{"formula": "MgZnCd2S2Se2", "sg": "Pm", "xc": "PBEsol", "remark": "doubtful", "mean electronic relative permittivity": 6.283, "long-wavelength refractive index (mean over directions)": 2.506}
{"formula": "In2O3", "sg": "R-3, rhombohedral", "case": "sheared by +2.25% between the [11-20] and [1-100] axes", "xc": "r2SCAN+D4", "mean electronic relative permittivity": 4.254, "long-wavelength refractive index (mean over directions)": 2.063, "experiment": "unstrained In2O3 (Ia-3): electronic permittivity 4.5; unstrained In2O3 (cubic, Tl2O3 type, Ia-3): refractive index 2.08 (at 589.3 nm)"}
{"formula": "AlInCaCl2F4", "sg": "C2, monoclinic", "xc": "r²SCAN", "mean electronic relative permittivity": 2.659, "long-wavelength refractive index (mean over directions)": 1.631}
{"formula": "CaHgF4", "sg": "P4/mmm", "xc": "AK13", "mean electronic relative permittivity": 2.518, "onset of strong absorption (10 per μm) [eV]": 4.911, "reflectance at 589 nm [%]": 4.947, "refractive index at 589 nm": 1.572, "extinction coefficient at 589 nm": 0.000, "refractive index at 193 nm": 1.703}
{"formula": "FrK4Br5", "sg": "Immm", "xc": "HLE16", "mean electronic relative permittivity": 2.094, "long-wavelength refractive index (mean over directions)": 1.447}
{"formula": "CsNaMg2As2", "sg": "P4mm", "xc": "r²SCAN", "remark": "doubtful", "mean electronic relative permittivity": 6.200, "long-wavelength refractive index (mean over directions)": 2.490}
{"formula": "CaMg5P4", "sg": "P-3m1", "xc": "r2SCAN+D3(BJ)-ATM", "mean electronic relative permittivity": 7.414, "long-wavelength refractive index (mean over directions)": 2.723, "birefringence (extraordinary less ordinary index)": 0.087}
{"formula": "ordered Cd0.6Mg0.4Se0.2Te0.8", "sg": "I-4m2, tetragonal", "xc": "PBEsol", "remark": "doubtful", "mean electronic relative permittivity": 7.327, "long-wavelength refractive index (mean over directions)": 2.707}
{"formula": "K3GeSe3", "sg": "C2/m", "xc": "PBEsol", "mean electronic relative permittivity": 4.585, "long-wavelength refractive index (mean over directions)": 2.141}
{"formula": "YHOSe", "sg": "P21/m", "xc": "r²SCAN", "mean electronic relative permittivity": 4.994, "long-wavelength refractive index (mean over directions)": 2.235}
{"formula": "ordered Cs0.25Rb0.75Sr0.5Ca0.5As", "sg": "Fmm2, orthorhombic", "case": "0.5 GPa", "xc": "PBEsol", "remark": "doubtful", "mean electronic relative permittivity": 6.146, "long-wavelength refractive index (mean over directions)": 2.479}
{"formula": "ordered Sc0.25In0.5Ga0.25N", "sg": "C2/m, monoclinic", "case": "(010) plane strained biaxially by +1.5%", "xc": "PBEsol", "remark": "doubtful", "mean electronic relative permittivity": 10.19, "long-wavelength refractive index (mean over directions)": 3.192}